Calculated properties

Ba2Se3 (space group Cmc21) | r²SCAN | cell parameter a 8.598 angstrom | length of lattice vector b 9.151 angstrom | c 8.501 angstrom
ordered Sn3SbTe0.5Se1.5 (space group P-1, #2), S on the Se site (S_{Se}) (site 2 of 2), 1 in 9 | r²SCAN (remark: doubtful: the cells may differ in a second way, such as a distortion that only some of them made, so their differences needn't come from the stated change) | cell parameter a 4.352 angstrom | length of lattice vector b 8.534 angstrom | c 9.804 angstrom | mean distance between the dopant and its 6 nearest neighbours 3.075 angstrom | volume change per atom 1.930 %
BeZnS2 (space group Pmc21) | PBEsol | calculated E_g (direct) 3.240 eV
Ruddlesden-Popper Sr3Fe2O6 (space group I4/mmm), (101) surface, 11.2 Å film | MS-PBEl (remark: not the ground state) | work function Φ 3.08 eV
YF3 (space group P-3c1, #165), In on the Y site (In_{Y}), 1 in 6 | MGGAC | calculated largest gap near E_F 6.227 eV | calculated E_LUMO − E_HOMO 6.227 eV
ordered Ga0.25Al0.75P0.75Sb0.25 (space group P3m1, #156), neutral Al vacancy (V_{Al}) (next to 4 P), 32-atom cell, from the pure elements | PBEsol (remark: doubtful) | defect formation enthalpy ΔH_f 3.81 eV
YPt4Ge (space group Pmma), (001) surface, 13.7 Å film | PBEsol | specific surface energy 1.02 J m⁻²
AuCoS2 (space group P63/mmc, #194), Rh on the Co site (Rh_{Co}), 1 in 8 | mBEEF (remark: doubtful: it includes the strain energy of another functional's geometry) | substitution energy 0.00 eV
Mg2ScSn3 (space group Cmmm, #65), (100) facet, 9.0 Å film | MACE-MPA-0 (machine-learned potential) | specific surface energy 0.61 J m⁻²
Rb5H3Cl2 (space group C2/m, #12), (010) facet, 4.3 Å film | r²SCAN (remark: doubtful: the cells may differ in a second way, such as a distortion that only some of them made, so their differences needn't come from the stated change) | IP 3.90 eV
hexagonal LaBr3 (space group P63/m, #176), S on the Br site (S_{Br}), 1 in 18 | r²SCAN | cell parameter a 8.039 angstrom | c 4.509 angstrom | mean distance between the dopant and its 3 nearest neighbours 2.998 angstrom | volume change per atom -0.498 %
Heusler VNi2Al, Co on the Ni site (Co_{Ni}), 1 in 16 | PBEsol (remark: doubtful) | net μ_spin per cell 1.703 μB